WC gives AsNa₃Sb₂Sr₃ (P6̄2m) (remark: doubtful: it includes the strain energy of another functional's geometry) a formation energy of -0.9 eV/atom.
PET-OMat-S (machine-learned potential) gives Ag₁₂In₂Sn (I4/m) a volume of 19 Å³/atom.
DFT (PBEsol) gives a neutral Mg vacancy in eitelite C₂MgNa₂O₆ (44-atom cell) a net spin moment of the cell of 2 μB and a largest spin moment on one atom of 0.089 μB.
DFT (r2SCAN) predicts that AuTi₂V (Ama2) has a density of states within about 0.4 eV of the Fermi level of 0.902 states/eV per atom.
DFT (PBEsol) gives the (001) surface of Ni5Cu4 (I4/mmm) (5.2 Å film) a density of states within about 0.2 eV of the Fermi level of 1.346 states/eV per atom, a spin polarisation near the Fermi level of -67.94 % and a largest spin moment on one atom of 0.726 μB.
hybrid DFT (HSE06) gives a neutral As vacancy in As₂Ti₆Zn (P31m) (54-atom cell) a density of states within about 0.4 eV of the Fermi level of 0.559 states/eV per atom.
DFT (r2SCAN) gives a sheet of HfMoSn2Se8 (C2/m) (1 layer) (remark: not the ground state) a magnetic moment of 0.2 μB/atom.
r2SCAN+rVV10 predicts that a Sb atom occupying a W lattice site (next to 6 Se) in MoSe₃Te₅W₃ (P3m1) (1 in 9) has a substitution energy of 2.9 eV.
HISS gives the (100) surface of ZrGaSe (P4/nmm) (3.7 Å film) a computed band gap of 0.0 eV.
PBEsol+DMFT gives Mo substituting for Sn in SnSb2Te4 (R-3m) (1 in 4) a largest lasting moment of a d shell in the paramagnet of 2.785 μB and a largest instantaneous moment of a d shell of 3.057 μB.
HSE12 gives a Pb atom occupying a Si lattice site in SiTa₂ (I4/mcm) (1 in 8) a density of states within about 0.4 eV of the Fermi level of 0.397 states/eV per atom.
DFT (r2SCAN) predicts that Be₄O₃S (Imma) has an onset of strong absorption (10 per μm) of 6.971 eV, a reflectance at 589 nm of 9.920 %, a refractive index at 589 nm of 1.919, an extinction coefficient at 589 nm of 0.000, a refractive index at 193 nm of 2.353 and an extinction coefficient at 193 nm of 0.047.
DFT (PBEsol) gives a Sb atom occupying a Nb lattice site in A15 GeNb₃ (1 in 24) a density of states within about 0.4 eV of the Fermi level of 0.849 states/eV per atom.
DFT (PBEsol) predicts that a neutral interstitial B atom in Au₃In₄ (C2/m) (28-atom cell, Au-rich) has a formation energy of 2.6 eV.
DFT (r2SCAN) predicts that the BiC₂GaSc₄(112̄0) surface (P6̄m2) (8.4 Å film) has a density of states within about 0.2 eV of the Fermi level of 0.324 states/eV per atom.
DFT (r2SCAN) predicts that AgSnTe₃Y (P2₁/m) has a hole mass (harmonic mean over directions) of 0.415 m_e.
DFT (PBEsol) gives a Re atom occupying an In lattice site in GaInO₄Zn (R3m) (1 in 4) (remark: doubtful: the moment doesn't fit the electron count, so bands are partly filled on this k-mesh) a net spin moment of the cell of 2.614 μB and a largest spin moment on one atom of 2.111 μB.
r2SCAN+rVV10 gives the Ca₂Na₃O₆Ta(001) surface (Fddd) (4.9 Å film) a computed smallest direct gap of 2.583 eV.
DFT (PBEsol) predicts that a (100) surface slab of Cu₅NiPt₄ (about 13 Å thick (on the ordered crystal's own axes)) has a work function of 5.0 eV.
DFT (r2SCAN) gives BaSrPt2Ga2 (P-3m1) a density of states within about 0.2 eV of the Fermi level of 0.529 states/eV per atom.
hybrid DFT (HSE06) gives the NbSnTi₂(110) surface (Ama2) (4.3 Å film) (remark: doubtful: it includes the strain energy of another functional's geometry) a surface energy of 1.8 J/m2.
hybrid DFT (HSE06) gives neutral antisite Mg on the W sublattice in MgPd₆W (P4/mmm) (32-atom cell, from the pure elements) (remark: doubtful: it includes the strain energy of another functional's geometry) a formation energy of -2.5 eV.
rev-vdW-DF2 gives CdPbS2 (P4/mmm) a volume of 24 Å³/atom.
DFT (r2SCAN) gives GaHg₂V (P4/mmm) a density of states within about 0.4 eV of the Fermi level of 0.596 states/eV per atom, a shear modulus (Hill average) of 40.25 GPa, a Young's modulus (Hill average) of 107.6 GPa, an elastic constant C11 of 166.5 GPa, an elastic constant C12 of 88.31 GPa and an elastic constant C13 of 83.62 GPa.